Calculated properties

## Co9Fe2Mn in #123
GGA-PBE results
density of states within about 0.4 eV of the Fermi energy: 1.295 states/eV per atom
DOS spin polarization near EF: -34.75 %
maximum atom-resolved spin moment: 2.588 μB